Calculated properties

According to r2SCAN, MgCuAlTe3 (Cm) (remark: doubtful) has a hole effective mass (harmonic mean over directions) of 0.389 m_e.
At the OFR2 level, HfPt₂SSe₅ (Cm, no. 8) shows a hole effective mass (harmonic mean over directions) of 1.062 m_e.
According to TASK, In₅AsSb₄ (I4̄, no. 82) (remark: doubtful: the gap is so narrow that the bands may be inverted) has a hole effective mass (harmonic mean over directions) of 0.045 m_e.
According to TASK, GeBi₂Te₄ (R3̄m, no. 166) (ε_biax = +1% in the (101̄0) plane) (remark: doubtful) has a hole effective mass (harmonic mean over directions) of 0.231 m_e.
At the GLLB-SC level, BaSrSn2Se4 (P2/m) (remark: doubtful) shows a hole effective mass (harmonic mean over directions) of 0.376 m_e.
At the r2SCAN level, Sr₃Si₂O₇ (I4/mmm, no. 139) shows a hole effective mass (harmonic mean over directions) of 1.268 m_e.
According to r2SCAN, SrAgTeCl (P4/nmm) has a hole effective mass (harmonic mean over directions) of 0.568 m_e.
At the r2SCAN+rVV10 level, W₃Se₂Te₄ (P3m1, no. 156) (uniaxial [11̄00] strain of -0.8%) shows a hole effective mass (harmonic mean over directions) of 0.641 m_e, a total energy per atom referenced to zero strain of 0.763 meV per atom and a uniaxial stress σ (positive in tension) of -1.206 GPa.
According to WC, AsNO (Cc, no. 9) (remark: doubtful) has a hole effective mass (harmonic mean over directions) of 1.907 m_e.
According to r2SCAN-L, Bi2Te2ICl (P3m1) has a hole effective mass (harmonic mean over directions) of 1.301 m_e.
At the r2SCAN+D3(BJ)-ATM level, CCl₂F₃I (Cmce, no. 64) (ε = +2.4% along [001], all other strain components zero) shows a hole effective mass (harmonic mean over directions) of 1.443 m_e, a total energy per atom referenced to zero strain of 0.469 meV per atom and a uniaxial stress σ (positive in tension) of 0.294 GPa.
According to PBEsol, LuAuSSe (C2/m) has a hole effective mass (harmonic mean over directions) of 0.288 m_e.
At the LDA level, perovskite rubidium calcium hydride (ε_biax = +2.4% in the (001) plane) (remark: doubtful) shows a hole effective mass (harmonic mean over directions) of 1.562 m_e.
According to HSE12s, Ag₂TeI₆ (R3̄, no. 148) (remark: doubtful) has a hole effective mass (harmonic mean over directions) of 1.276 m_e.
According to mTASK, MgMnSe2 (P-4m2) (-1% biaxial strain in the (001) plane) has a hole effective mass (harmonic mean over directions) of 0.531 m_e.
According to vdW-DF-cx, Cd₂Zn₂Se₃Te (C2, no. 5) has a hole effective mass (harmonic mean over directions) of 0.185 m_e.
At the PBEsol level, Mg₂Pb₅S₅Se₂ (Cm, no. 8) shows a hole effective mass (harmonic mean over directions) of 0.255 m_e and a median optical excitation energy of 3.224 eV.
According to SG4, Ca3SnF2 (Cmcm) (at 1 GPa) (remark: doubtful) has a hole effective mass (harmonic mean over directions) of 1.715 m_e.
At the r2SCAN+D3(BJ) level, HfTeHI (R3m, no. 160) (+6.75% [11̄00]/[0001] shear strain) shows a hole effective mass (harmonic mean over directions) of 0.585 m_e, a total energy per atom referenced to zero strain of 3.944 meV per atom and a σ_shear of 0.889 GPa.
At the LDA level, ScBr₃ (scandium(III) bromide) (P6₃/m, no. 176) shows a hole effective mass (harmonic mean over directions) of 0.619 m_e.
According to LDA, Ca₂AsI (P3m1, no. 156) (+1.12% [0001]/[11̄00] shear strain) (remark: doubtful) has a hole effective mass (harmonic mean over directions) of 0.973 m_e.
According to r2SCAN, Pb2SnZnSe4 (Pm) has a hole effective mass (harmonic mean over directions) of 0.326 m_e.
At the rSCAN level, PdTe₂Br₆ (P1̄, no. 2) (remark: doubtful) shows a hole effective mass (harmonic mean over directions) of 1.754 m_e.
According to r2SCAN, Rb₂AlGaS₄ (C2, no. 5) (remark: doubtful: this method may have relaxed the cell to another structure than the given one) has a hole effective mass (harmonic mean over directions) of 2.633 m_e.
According to LDA, LiInC (P6₃/mmc, no. 194) has a hole effective mass (harmonic mean over directions) of 0.119 m_e.
According to r2SCAN, kyanite (Al₂SiO₅) (P1̄, no. 2) (ε_biax = -3.6% in the (100) plane) has a hole effective mass (harmonic mean over directions) of 2.058 m_e and an average in-plane stress (tensile positive) of -17.66 GPa.
According to LDA, PbBi₂S₄ (Cmcm, no. 63) (remark: doubtful) has a hole effective mass (harmonic mean over directions) of 0.669 m_e.
At the PBEsol level, Y₃InS₆ (Cmc2₁, no. 36) (remark: doubtful) shows a hole effective mass (harmonic mean over directions) of 0.634 m_e.
According to rSCAN, KMgBiBr₆ (P312, no. 149) (at p = 3 GPa) (remark: doubtful) has a hole effective mass (harmonic mean over directions) of 2.475 m_e.
At the rVV10 level, C5FeSe5 (C2/c) shows a hole effective mass (harmonic mean over directions) of 1.116 m_e.
According to LDA, CaB₂F₈ (P3̄m1, no. 164) (ε_biax = +1.6% in the (0001) plane) (remark: doubtful) has a hole effective mass (harmonic mean over directions) of 5.643 m_e.
According to rVV10, C₄H₆O₂ (Fdd2, no. 43) (at p = 8 GPa) (remark: doubtful) has a hole effective mass (harmonic mean over directions) of 1.679 m_e.